With RPBE//rev-vdW-DF2, we obtain for cleavage of AlCl4* into AlCl3* + Cl* on a D0₂₃ ZrAl3(110) slab terminated by Al (remark: this method puts whole depositions too far uphill) a ΔE_rxn (species adsorbed separately) of -0.58 eV.
Calculations on polar orthorhombic (Pca21) HfO2 with Y on 12.5% of the cation sites and compensating vacancies on 3.12% of the O sites ((111) film at 0% biaxial strain, one quasi-random Hf28Y4O62 cell, uniform polarization reversal with the polar and spacer layers swapping roles) with DFT (PBEsol) (remark: not checked against measurements) yield a ferroelectric switching energy barrier of 46.9 meV per formula unit, a ΔE(reversed − initial), same dopant site occupancy of 40.9 meV per formula unit and a switched charge density along c divided by two (P_s) of 42.5 μC/cm².
Calculations on the reaction NiCp2(g) + 5 H2(g) → Ni(s) + 5 C2H4(g) with rev-vdW-DF2 (remark: this method missed its lab check, putting depositions too far uphill) yield a ΔE_elec of reaction of -1.14 eV, a Δ_rG at 200 °C, p_i = 1 bar for every gas of -0.53 eV, a Δ_rG at 300 °C, p_i = 1 bar for every gas of -0.55 eV and a Δ_rG at 400 °C, p_i = 1 bar for every gas of -0.55 eV.
With DD-PBE0 on HSE06 geometries, we obtain for a pair made of a carbon dopant on a nitrogen site and a gallium dopant on an aluminum site (C_N–Ga_Al) in wurtzite AlN in #186 (charge +1, spin 1, about C1 symmetry, nucleus: Al with 3 N at 1.85 Å and 1 C at 2.15 Å, 2.15 Å from the atom with the most spin) an aluminum-27 nuclear quadrupole coupling eQV_zz/h of 18.3 MHz and a net spin within the atom's Voronoi cell of 0.072 electrons.
Calculations on a Zn atom (bonded to 5 O; 3.43 Å from the defect) at an O vacancy (charge +2; the missing O was bonded to 2 Ga and 1 Zn; nearest metals Ga at 1.9 Å, Zn at 2.6 Å, Ga at 2.6 Å, Ga at 3.3 Å and Zn at 3.4 Å) in amorphous In-Ga-Zn oxide (In:Ga:Zn = 1:3:2) with r2SCAN meta-GGA (remark: not checked against measurements; a learned potential made the glass; without the cell's charged background, about 0.2 eV higher per unit of positive charge; with the core hole its sign may differ) yield a Zn 1s XPS binding energy shift (initial-state approximation) referenced to the mean of all Zn sites in the defect-free film of 0.12 eV and an initial-state Zn 1s core-level binding energy shift relative to the same atom in the defect-free structure of 0.05 eV.
With optB86b-vdW, we obtain for a 5-layer stack of BN in Ab Ba Ac Ba Ab stacking (atomic planes listed from the bottom, A/B/C for anions and a/b/c for cations) (remark: not checked against measurements; this method probably binds layers somewhat too strongly) a binding energy per interface between layers of 25.47 meV/Å^2.
Calculations on a pair made of an arsenic dopant on a silicon site and interstitial nitrogen (As_Si–N_i) in 4H-SiC (lowest formation energy configuration for each q) with HSE06 hybrid DFT (remark: the pair may not be bound; not checked against measurements) yield a min eig(P_ij), elastic dipole tensor, q = +2, E_F − E_VBM = 0 (positive for expansion) of 9.1 eV, a middle principal elastic dipole moment at charge +2, Fermi level at VBM (sign convention: positive expands the crystal) of 14.1 eV and a largest elastic dipole eigenvalue at charge +2, Fermi energy at the valence-band maximum (positive if the lattice expands) of 32.1 eV.
Calculations on the recoil ejection of Al from the surface of surface obtained by adding 4.3 Cl atoms per nm² to the bare (110) face of NiAl (kick along the outward normal to the Al atom, which has 6 Al-Ni, 4 Al-Al and 1 Al-Cl bonds to the surface and lies 1.92 Å below the highest atom, 0.92 nm² cell at 0 K) with r2SCAN meta-GGA yield a mean Bader charge on the bonded Ni neighbors before the kick of -1.64 e.
With optB88-vdW//rev-vdW-DF2, we obtain for the reaction TiCl4* → TiCl3* + Cl* on Si-terminated C54-TiSi2(111) precovered with 3.7 N(CH3)2 per nm² (1.36 nm² cell) (remark: the same calculation in rev-vdW-DF2 missed its lab check on clean surfaces' barriers; the surface itself rearranges; the layer rearranges into a higher form than its reference, and a lower one may exist) an activation energy from the adsorbed reactant of 1.25 eV and an apparent activation barrier, referenced to the gas-phase reactant of 0.38 eV.
With r2SCAN meta-GGA, we obtain for interstitial B at the coincidence interface of C54 TiSi2(001) with N-terminated wurtzite AlN(000-1) (one solute atom per 0.79 nm², matched at 4:9 surface cells, rotated by 0.1°, AlN strained by 2.5% and 1.9%, with a the shortest axis and c the longest) (remark: not checked against measurements; an idealized interface, with no sites tried inside the AlN; the fracture surfaces are metastable; may not be fully relaxed; the conductor would break within itself first) an E_seg,FS (interstitial site in bulk TiSi2, solute on the TiSi2 fracture surface, negative if favourable) of -1.11 eV.
With r²SCAN+rVV10//rev-vdW-DF2, we obtain for Al(CH3)2Cl on Al-terminated Al3Ti(110) with 6.4 I atoms per nm² preadsorbed (surface cell area 1.4 nm²) (remark: the same calculation in rev-vdW-DF2 missed its lab check on clean surfaces; the surface itself rearranges; the layer rearranges into a lower form than its reference; an adsorbed state may be short-lived) an adsorbate binding energy (negative = attractive) of -0.58 eV.
With PBE0-D3(BJ)//ωB97X-D3(BJ), we obtain for the reactant-side complex (gas-phase ligand exchange, WO2Cl2 + AlH(CH3)2 → WH(O)2Cl + Al(CH3)2Cl) (spin-zero state) (remark: not checked against measurements) a ΔH_298 with respect to the isolated reactants of -150.9 kJ/mol.
With r2SCAN meta-GGA, we obtain for a Ga atom (bonded to 5 O at 1.88 to 2.05 Å) in amorphous indium gallium oxide with an atomic In:Ga ratio of 1:5 (quenched structure 3, no defects) (remark: such values missed their lab check; a learned potential made the glass; the sign means little, as η is near 1) a C_Q(⁷¹Ga) of 22.3 MHz and an asymmetry η_Q of the quadrupole coupling tensor of 0.91.
Calculations on interstitial sodium (Na_i) in Ti2N in #136 with r2SCAN meta-GGA yield a magnetic moment on the Na atom of 0 μB, a trace of the relaxation volume tensor of 10.9 Å^3, a shortest sodium-titanium distance of 2.33 angstrom and a shortest sodium-nitrogen distance of 2.53 angstrom.
With r2SCAN meta-GGA, we obtain for an In atom (bonded to 5 O; 3.55 Å from the defect) at interstitial H (charge -1; as a hydroxyl; nearest metals In at 2.5 Å, In at 2.6 Å, In at 2.8 Å, In at 3.0 Å and In at 3.3 Å) in amorphous indium gallium oxide with an atomic In:Ga ratio of 3:1 (remark: such values missed their lab check, which had only other elements; a learned potential made the glass; it may ionize in a larger cell; metals trap two of the electrons, and in HSE06 such forms are almost never as stable as charge +1) a C_Q(¹¹⁵In) of -254 MHz and an asymmetry η_Q of the quadrupole coupling tensor of 0.76.
Calculations on an In atom (bonded to 5 O; to 6 O without the defect; 2.52 Å from the defect) at an O vacancy (charge +2; the missing O was bonded to 2 In and 2 Zn; nearest metals In at 2.1 Å, Zn at 2.4 Å, In at 2.5 Å, Zn at 2.7 Å and Zn at 2.9 Å) in In-Ga-Zn oxide (amorphous, 5:1:3 metal atomic ratio) with LAK on r²SCAN geometries (remark: such values missed their lab check, which had only other elements; a learned potential made the glass; includes a lasting rearrangement of the glass) yield a C_Q(¹¹⁵In) of 205 MHz.
Calculations on missing O atom with 2 F atoms added, near the boundary of amorphous HfO2 on amorphous InGa3Zn2O8 (z = 1.0 Å into amorphous HfO2, with z = 0 at interface 1) with r2SCAN meta-GGA (remark: one site in one model; includes a wider rearrangement of the stack; a lower structure may be missing; not checked against measurements) yield a BE (positive if bound) vs. 2 separate interstitial F 4.0 Å into a-HfO2, E_F set at the a-InGa3Zn2O8 VBM of 2.48 eV.
Calculations on tetragonal (P42/nmc) Hf0.5Zr0.5O2 with Er on 6.25% of the cation sites and compensating vacancies on 1.56% of the O sites (clamped to the polar phase's (001) plane at +2% biaxial strain, in its own lowest orientation, one quasi-random Hf15Zr15Er2O63 cell) with r2SCAN meta-GGA (remark: not checked against measurements; the tetragonal cell is distorted, and is tetragonal only on average; 4f levels left out) yield a calculated electronic band gap (counting any defect levels) of 4.57 eV.
Calculations on an iridium dopant on a cadmium site (Ir_Cd) in wurtzite CdS in #186 with r²SCAN+rVV10 with HSE06 band edges (remark: spin-orbit coupling matters here, and is left out; less sure for a partly filled d or f shell; a charge may not be stable; an unsure finite-size correction) yield a (+3/+2) CTL above the VBM of 0.05 eV and a (+3/+2) CTL below the CBM of 2.18 eV.
Calculations on N2H4 adsorbed on fluorinated β-Ga2O3(010), with 2.9 terminal F and 8.7 bridging F per nm² (coverage 0.73 per nm², intact) with r²SCAN+rVV10 (remark: the surface is metastable, as it has a lower form; a bond of the surface opens) yield a shortest N_ads–Ga_surf bond distance of 2.00 angstrom, a minimum H-bond length, adsorbate N-H···F (H···acceptor distance) of 2.17 angstrom, a largest change in nitrogen-nitrogen bond length on adsorption of 0.013 angstrom and a largest N-H bond length change upon adsorption of 0.009 angstrom.
Calculations on a pair made of a tantalum dopant on a hafnium site and interstitial hydrogen (Ta_Hf–H_i) in monoclinic HfO2 (net magnetization 0 μB (q = +2), 1 μB (q = +1), metastable geometry for q = +1) with DD-r²SCAN (remark: one charge is never the lowest (negative U); the pair isn't bound at some charges; such barriers missed their lab check, and real ones can be far lower) yield a Marcus barrier for electron capture in charge state +2 of 0.21 eV.
With HISS, we obtain for extra O atom at an interstitial site near the amorphous Al2O3/amorphous In3GaZn2O8 interface (2.5 Å into the amorphous In3GaZn2O8 from interface 2, bonded to 1 Ga + 2 In + 1 Zn at charge +1, bonded to 3 In + 1 Zn at charge -2) (remark: one site in one model; the defect moves or rebonds away from this site; not converged with the cell's size; the same calculation in HSE06 missed its lab check) a disproportionation energy U_eff for 2 D^q → D^(q+1) + D^(q−1), q = 0 of 1.95 eV.
Calculations on gaseous AsO(OH) (name: hydroxooxoarsenic) with binary-encounter-Bethe (BEB) theory on G0W0 levels//ωB97X-D3(BJ) (remark: not checked against measurements) yield a total EI cross section (100 eV) of 6.88 Å², a total EI cross section (200 eV) of 5.70 Å², a total EI cross section (500 eV) of 3.46 Å² and a total EI cross section (1000 eV) of 2.12 Å².
Calculations on Ga substituting for Al at the Σ7 (321)[-111] symmetric tilt grain boundary in fcc Al (one Ga atom per 0.30 nm² of boundary, pulled along its normal at 0 K with the lateral lattice held, 52-site bicrystal 4.9 Å across at its narrowest with boundaries 14 Å apart, strain counted from the clean bicrystal's length, tension positive) with r2SCAN meta-GGA yield a normal stress at 0% elongation of 0.2 GPa, a normal stress at 3% elongation of 3.7 GPa, a normal stress at 6% elongation of 5.6 GPa, a normal stress at 9% elongation of 6.8 GPa, a normal stress at 12% elongation of 7.2 GPa and a normal stress at 15% elongation of 8.1 GPa.